{"formula": "ordered Hf0.2Ti0.8N", "sg": "I4/mmm", "xc": "MACE-MPA-0 (machine-learned potential)", "heat of formation [eV/atom]": -1.8}
{"formula": "ordered Mg0.5Cd0.125Zn0.375O", "sg": "Pm", "case": "neutral vacant Zn site (Va_{Zn}) (site 3 of 3), 32 atoms per supercell", "xc": "HSE06", "theoretical widest DOS gap near the Fermi level EF [eV]": 1.412, "theoretical E_LUMO − E_HOMO [eV]": 1.061, "net spin magnetisation per cell [μB]": 2, "largest atomic spin magnetic moment [μB]": 0.558}
{"formula": "SrNi4SbAs2", "sg": "P4/mmm", "case": "neutral As-on-Ni antisite, 32-atom cell", "xc": "HSE06", "N(E) within ~0.4 eV of EF [states/eV per atom]": 0.397}
{"formula": "Ag2Cu7", "sg": "I4/mmm", "case": "(101) surface, 10.9 Å film", "xc": "HSE06", "theoretical energy band gap [eV]": 0.0}
{"formula": "InGaTe", "case": "(11-20) film, about 8 Å thick, with Sc for the outermost In", "xc": "optB88-vdW", "E_vac − EF [eV]": 4.6}
{"formula": "La2Zr2O7 pyrochlore", "case": "C-for-O substitution (C_{O}) (next to 4 La), sublattice concentration 1/28", "xc": "v2-sregTM", "theoretical widest DOS gap near the Fermi level EF [eV]": 2.393, "theoretical E_LUMO − E_HOMO [eV]": 0.000}
{"formula": "TaNbW2C3", "sg": "R3m", "xc": "SOGGA", "N(E) within ~0.4 eV of EF [states/eV per atom]": 0.445}
{"formula": "In4GaNAs4", "sg": "I-4", "case": "neutral In-on-As antisite, 30-atom cell, from the pure elements", "xc": "r2SCAN+SOC", "remark": "doubtful: it includes the strain energy of another functional's geometry", "formation enthalpy [eV]": 2.5}